DFT results

AgS2 (Pa-3) was studied in BEEF-vdW, where its density of states N(E) averaged over approximately E_F ± 0.4 eV equals 0.483 states/eV per atom.
Within PBEsol, Ti3Rh2Pd (P4/mmm) is found to have a density of states N(E) averaged over approximately E_F ± 0.2 eV of 1.328 states/eV per atom, a Hill shear modulus of 47.07 GPa, a polycrystalline Young's modulus (Hill) of 130.7 GPa, a C11 of 247.8 GPa, a C12 of 143.7 GPa and a C13 of 180.6 GPa.
The (101) surface of Nb2Rh (I4/mcm) (d_slab = 8.0 Å) was studied in HSE06, where its density of states N(E) averaged over approximately E_F ± 0.2 eV equals 0.850 states/eV per atom.
Within HSE06, In at the Si position (InSi) (site 3 of 3) in Ir3Si5Y2 (C2/c) (on 1 of 20 sublattice sites) is found to have a substitution energy E_sub of 1.66 eV.
Within r2SCAN+D3(BJ), the (100) surface of K2PdS2 (Immm) (7.2 Å film) is found to have a CBM depth below vacuum of 2.32 eV.
Within r2SCAN, a neutral Rh-site vacancy (VRh) (next to 6 Mo and 6 Rh) in MoRh2 (Cmcm) (36-atom supercell) is found to have an average displacement of first-nearest-neighbor atoms away from the defect site of -0.031 angstrom and a greatest distance moved by any host atom of 0.113 angstrom.
Pb6SnPTe6 (P1) (close pair) was studied in PBEsol (remark: doubtful), where its calculated largest eigenvalue gap in the neighborhood of the Fermi level equals 0.241 eV.
Within GW (G₀W₀@r2SCAN), Sc3Ag3TeSe5 (P31m) is found to have a calculated band gap E_g of 1.57 eV.
Within PBEsol, Cu at the Zn position (CuZn) in BaSn2Zn (C2/c) (on 1 of 8 sublattice sites) is found to have a substitution energy E_sub of -0.02 eV.
Within HSE06, Lu at the Zr position (Lu_Zr) in ZrV2O7 (zirconium pyrovanadate) (Pa-3) (on 1 of 4 sublattice sites) (remark: doubtful: it includes the strain energy of another functional's geometry) is found to have a substitution energy E_sub of 3.34 eV.
Within LDA, a two-dimensional crystal of Mo2S10Sn2W (Cm) (thickness 1 layer) is found to have a calculated band gap E_g of 0.31 eV.
Sn at the Sb position (SnSb) in Hf6InSb (Pm-3) (on 1 of 4 sublattice sites) was studied in r2SCAN, where its substitution energy E_sub equals 0.22 eV.